r2SCAN shifted to the HSE06 gap gives Sr$_{2}$ZnCoO$_{2}$S$_{2}$ [#156] an absorption threshold for vertical transitions at α = 1 μm⁻¹ of 3.51 eV, a calculated optical absorption onset relative to E$_{g}$ of 0.00 eV, an absorption threshold for vertical transitions at α = 10 μm⁻¹ of 3.78 eV, a direct absorption coefficient at 589 nm of 0.00 per μm and a theoretical maximum power conversion efficiency of a 0.5 μm thick solar cell from direct absorption of 1.2 %. r2SCAN+rVV10 shifted to the HSE06 gap predicts that Sn$_{3}$(BF$_{4}$)F$_{5}$ [#14] has an absorption threshold for vertical transitions at α = 1 μm⁻¹ of 5.47 eV, a calculated optical absorption onset relative to E$_{g}$ of 0.07 eV, an absorption threshold for vertical transitions at α = 10 μm⁻¹ of 5.56 eV, a direct absorption coefficient at 589 nm of 0.00 per μm and a theoretical maximum power conversion efficiency of a 0.5 μm thick solar cell from direct absorption of 0.0 %. r2SCAN shifted to the HSE06 gap gives Ca$_{2}$Sb$_{2}$O$_{7}$ [#74] an absorption threshold for vertical transitions at α = 1 μm⁻¹ of 4.29 eV, a calculated optical absorption onset relative to E$_{g}$ of 0.51 eV, an absorption threshold for vertical transitions at α = 10 μm⁻¹ of 5.74 eV, a direct absorption coefficient at 589 nm of 0.00 per μm and a theoretical maximum power conversion efficiency of a 0.5 μm thick solar cell from direct absorption of 0.0 %. r2SCAN+rVV10 shifted to the HSE06 gap gives TlInAl$_{2}$Cl$_{8}$ [#148] an absorption threshold for vertical transitions at α = 1 μm⁻¹ of 5.20 eV, a calculated optical absorption onset relative to E$_{g}$ of 0.13 eV, an absorption threshold for vertical transitions at α = 10 μm⁻¹ of 5.24 eV, a direct absorption coefficient at 589 nm of 0.00 per μm and a theoretical maximum power conversion efficiency of a 0.5 μm thick solar cell from direct absorption of 0.0 %. r2SCAN+rVV10 shifted to the HSE06 gap gives C$_{14}$H$_{16}$N$_{2}$O$_{2}$ [#4] an absorption threshold for vertical transitions at α = 1 μm⁻¹ of 4.26 eV, a calculated optical absorption onset relative to E$_{g}$ of 0.04 eV, an absorption threshold for vertical transitions at α = 10 μm⁻¹ of 4.26 eV, a direct absorption coefficient at 589 nm of 0.00 per μm and a theoretical maximum power conversion efficiency of a 0.5 μm thick solar cell from direct absorption of 0.0 %. r2SCAN shifted to the HSE06 gap gives Mg$_{6}$CdZnO$_{8}$ [#123] an absorption threshold for vertical transitions at α = 1 μm⁻¹ of 5.03 eV, a calculated optical absorption onset relative to E$_{g}$ of 2.07 eV, an absorption threshold for vertical transitions at α = 10 μm⁻¹ of 5.63 eV, a direct absorption coefficient at 589 nm of 0.00 per μm and a theoretical maximum power conversion efficiency of a 0.5 μm thick solar cell from direct absorption of 0.0 %. r2SCAN+U+rVV10 shifted to the HSE06 gap predicts that RbPbCoCl$_{5}$ [#15] has an absorption threshold for vertical transitions at α = 1 μm⁻¹ of 4.08 eV, a calculated optical absorption onset relative to E$_{g}$ of 0.08 eV, an absorption threshold for vertical transitions at α = 10 μm⁻¹ of 5.43 eV, a direct absorption coefficient at 589 nm of 0.00 per μm and a theoretical maximum power conversion efficiency of a 0.5 μm thick solar cell from direct absorption of 0.0 %. r2SCAN+rVV10 shifted to the HSE06 gap gives CsPbAsBr6 [P312] an absorption threshold for vertical transitions at α = 1 μm⁻¹ of 3.72 eV, a calculated optical absorption onset relative to E$_{g}$ of 0.12 eV, an absorption threshold for vertical transitions at α = 10 μm⁻¹ of 3.88 eV, a direct absorption coefficient at 589 nm of 0.00 per μm and a theoretical maximum power conversion efficiency of a 0.5 μm thick solar cell from direct absorption of 0.5 %.